First-principles data

## silicon, substitutional Be dopant (Be_Si), charge -2, Td symmetry
RPBE at r²SCAN's lattice results
Be–Si separation averaged over 4 neighbours of the defect's beryllium atom (64-site supercell, single-k-point sampling): 2.198 Å